rhombohedral InGa3O6 (space group R3, #146), +1.2% (0001) biaxial strain
functional: GGA-PBEsol
calculated energy gap: 1.9 eV
measured: (In0.25Ga0.75)2O3 (alloy): band gap 4.55 eV (film)

monoclinic AuCu7O4 (space group P2/m, #10)
functional: GGA-PBEsol
hole conductivity effective mass (directional harmonic mean): 0.329 m_e

tetragonal AgZn (space group P4/mmm, #123), P4/mmm before relaxation
functional: GGA-PBE
DOS near EF (about ±0.2 eV): 0.243 states/eV per atom
average Fermi velocity: 14.34 10⁵ m/s

K5Cl3Br2 (space group R-3m), +3.6% shear strain between [0001] and [11-20]
functional: GGA-PBEsol
hole conductivity effective mass (directional harmonic mean): 2.071 m_e
strain energy per atom: 1.784 meV atom⁻¹
σ_shear: 0.493 GPa

LuTiAl2O6 (space group P4/mmm), at 6 GPa
functional: GGA-PBEsol
calculated energy gap: 0.0 eV

VAsBr (space group P3m1), +2% uniaxial strain along [1-100]
functional: PBE+D3(BJ)
unit-cell edge length a: 3.384 angstrom
lattice constant c: 5.990 angstrom
crystallographic density Dx: 5.805 g/cc
mean NN distance: 2.491 angstrom
shortest bond length from As to its first coordination sphere: 2.457 angstrom
d_max from As to its first coordination shell: 2.476 angstrom

Cu3In5 (space group Pm), -1% biaxial strain in the (001) plane
functional: PET-OMat-S (machine-learned potential)
strain energy per atom: 0.746 meV atom⁻¹
direction-averaged in-plane stress σip (positive for tension): -0.580 GPa

hexagonal CrTi6C4Si (space group P-6m2, #187)
functional: GGA-PBE
net magnetic moment μ: 0.2 μB/atom